First-principles data

HSE06 predicts that RbLiH2Br2Cl2 (space group C2, No. 5) (ordered, space group C2, 44% unlike pairs) has an energy relative to the C2 order with 67% unlike pairs of 4.517 meV/atom.
r2SCAN predicts that ZnHgAs2P2 (space group C2, No. 5) (ordered, space group C2, 50% unlike pairs) (remark: doubtful: it includes the strain energy of another functional's geometry) has an energy relative to the C2 order with 67% unlike pairs of 4.754 meV/atom.